Q: What does r2SCAN+rVV10 give for AgNa7Te4 (No. 215)?
A: The V/N is 30.2 Å³/atom.

Q: What does optB86b-vdW give for Li5MgNaTe4 (No. 15)?
A: The V/N is 26.4 Å³/atom.